Calculated properties

Task: estimate the MEAM (force field) result for orthorhombic CoCr in Pnma.
Answer: energy relative to the P4/mmm structure -20.40 meV/atom